First-principles data

formula & method & remark & rate constant k$_{hop}$(25 °C) per path, easiest direction [s⁻¹] & rate constant k$_{hop}$(100 °C) per path, easiest direction [s⁻¹] & rate constant k$_{hop}$(250 °C) per path, easiest direction [s⁻¹] & rate constant k$_{hop}$(400 °C) per path, easiest direction [s⁻¹] \\
\hline
single Cu adatom on one layer of pseudomorphic Ru on Mo(110) & transition-state theory on PBEsol with r2SCAN+rVV10's prefactor & not checked against measurements; the added element's arrangement is assumed & 490 & 48000 & 8.8e+06 & 1.6e+08 \\
single Mo adatom on one layer of pseudomorphic W on Ru(0001) & transition-state theory on PBEsol with r2SCAN+rVV10's prefactor & not checked against measurements; the added element's arrangement is assumed & 4.2e+07 & 4e+08 & 5.2e+09 & 2.2e+10 \\
single Mo adatom on 1.5% biaxially tensile-strained Cu(100) & transition-state theory on PBEsol with r2SCAN+rVV10's prefactor & not checked against measurements & 120 & 14000 & 3.4e+06 & 7e+07 \\
single Mo adatom on the W_0.75Ga_0.25 top layer of W(110) & transition-state theory on RPBE with r2SCAN+rVV10's prefactor & not checked against measurements; the added element's arrangement is assumed & 6.6e-13 & 5.5e-08 & 0.023 & 30 \\
a single Ru adatom on Ta(110) with Zn in a quarter of its top layer & transition-state theory on RPBE with r2SCAN+rVV10's prefactor & not checked against measurements; the added element's arrangement is assumed & 7.4e-07 & 0.0042 & 78 & 18000 \\